Computed values

formula & space group & case & theory & result \\
\hline
ScSb$_3$Se$_4$Te$_2$ & Cm, No. 8 & - & PBE+D3(BJ) & unit cell dimension a 7.009 Å; b lattice parameter 4.046 Å; lattice constant c 19.27 Å \\
(010)-oriented ZnSiS$_3$ surface & Cc, No. 9 & 16.7 Å slab & HSE06@PBE & VBM depth below vacuum 6.69 eV \\
(100)-oriented ordered In$_{0.4}$Ga$_{0.2}$Al$_{0.4}$Sb surface & Imm2, No. 44 & 4.5 Å slab & GGA-PBE & ⟨d$_{NN}$⟩ 2.689 Å; distance between the top and bottom atomic planes of the slab 2.964 Å; minimum nearest-neighbour distance 2.643 Å \\
(11$\bar{2}$0)-oriented ordered Ge$_{0.25}$Si$_{0.75}$ surface & P3m1, No. 156 & 7.7 Å thick hydrogen-passivated film & HSE06 & VBM depth below vacuum 5.25 eV \\